DFT results

| Crystal | Case | Functional | Remark | Result |
|---|---|---|---|---|
| bare Cu(111) | ordered monolayer of the amine C6H7N (R-NH2 → RNH2*, R = phenyl), 4.55 molecules per nm², 2 per cell | optB88-vdW on rev-vdW-DF2 geometries | this kind of calculation missed its lab check; such changes were mostly too negative; noisy by about 0.05 eV; not every molecule is bonded to the surface | WF shift vs. uncoated substrate -1.40 eV |
| amorphous-state HfF₄ | reaction Hf* + 4 F* + 3 Sn(acac)2(g) → Hf vacancy + HfF(acac)3(g) + 3 SnF(acac)(g) at a top Hf atom (originally bonded to 6 F), lateral cell area of 1.39 nm² | RPBE//r2SCAN+rVV10 | r2SCAN+rVV10 missed its lab check on which materials etch; one site of one small amorphous model | overall ΔE per removed atom -0.01 eV |